First-principles data

the reaction Ir(EtCp)* → Ir* + (EtCp)* on Ir(211) was studied in optB88-vdW//rev-vdW-DF2 (remark: the same calculation in rev-vdW-DF2 missed its lab check; the saddle has no imaginary mode on a rigid slab; the barrier may be too low, as DFT didn't follow the whole path; a much lower path may exist), where its activation energy (E_a) relative to the adsorbed reactant state equals 1.46 eV.

Within optB88-vdW//rev-vdW-DF2, SiC adsorbed on Al-terminated theta-CuAl2(001) (remark: the same calculation in rev-vdW-DF2 missed its lab check) is found to have a ΔE_f (vs. CH4(g), SiH4(g), H2(g)) of 1.85 eV.

Within optB88-vdW//rev-vdW-DF2, cleavage of chlorine from surface-bound SiClF, with SiF and Cl both staying adsorbed, on Mo3Si(110) terminated by silicon (remark: the same calculation in rev-vdW-DF2 missed its lab check) is found to have an activation energy (E_a) relative to the adsorbed reactant state of 0.46 eV.

Within r²SCAN+rVV10//rev-vdW-DF2, the reaction Rh(CH3C(O)CHC(CH2)O)(cod)* → Rh(cod)* + CH3C(O)CHC(CH2)O* on Rh(211) (cod: 1,5-cyclooctadiene) (remark: this method puts whole depositions too far uphill; the slab's lower magnetic state isn't used) is found to have a reaction energy relative to isolated adsorbed species, without coadsorbate interactions of -0.40 eV.